At the r²SCAN level, NbRu6Al5 (Cmmm) shows an incompressibility of 229 GPa.
According to r²SCAN, Y2Pt4CuSi3 (P-4m2) has a principal component of the electric field gradient at the yttrium site of 2.26 ×10²¹ V/m², a (Vxx − Vyy)/Vzz at the Y site of 0.50, a principal component of the electric field gradient at the copper site of 2.25 ×10²¹ V/m², a (Vxx − Vyy)/Vzz at the Cu site of 0.00, an absolute value of the nuclear quadrupole coupling constant of copper of 12.0 MHz and a highest nuclear quadrupole resonance frequency of copper of 5.98 MHz.